Compound; Case; Method; Result
Al(acac) adsorbed on Rh(111); acac: acetylacetonate; rev-vdW-DF2; "minimum adsorbate–surface Al–Rh distance 2.42 Å; longest carbon-carbon bond length in the adsorbate 1.49 Å; intra-adsorbate Al–O bond length 1.83 Å; intra-adsorbate C–O bond length 1.30 Å"
Al(CH3CH(CH2)CH3)Cp adsorbed on Al/Rh-terminated RhAl(110); -; rev-vdW-DF2; "minimum adsorbate–surface Al–Rh distance 2.52 Å; shortest aluminum-aluminum bond from adsorbate to surface 2.60 Å; minimum adsorbate–surface C–Rh distance 2.26 Å; minimum adsorbate–surface C–Al distance 2.25 Å; largest Al-C bond length inside the adsorbate 2.30 Å; longest carbon-carbon bond length in the adsorbate 1.54 Å"